DFT results

According to PBEsol+D3(BJ), CaMgS₂O₈ (P3̄m1, #164) (remark: doubtful: it includes the strain energy of another functional's geometry) has a heat of formation of -2.19 eV/atom.
According to PET-OMat-S (machine-learned potential), TaCuAg (P4/nmm, #129) has a heat of formation of 0.07 eV/atom.
At the DFT (LDA) level, Rb₃SbSe₄ (I4̄3m, #217) shows a heat of formation of -0.84 eV/atom.
According to DFT-r2SCAN, Cd4Hg2S3TeSe2 (Cm) has a heat of formation of -0.55 eV/atom.
At the DFT-r2SCAN level, LiNb₃O₈ (lithium triniobate) (C2/c, #15) shows a heat of formation of -2.86 eV/atom.
According to PET-OMat-S (machine-learned potential), ZrTaNb (I4mm, #107) has a heat of formation of 0.06 eV/atom.
At the PET-OMat-S (machine-learned potential) level, AgAlSiSe₄ (I4̄, #82) shows a heat of formation of -0.54 eV/atom.
At the AM05 level, CsTlIn₂Br₄ (P2/m, #10) shows a heat of formation of -1.13 eV/atom.